DFT results

Crystal	Symmetry	Method	V_RPA [A^3/atom]
H₃NiZr	Cmcm	the RPA on the volume (on r2SCAN's orbitals)	7.88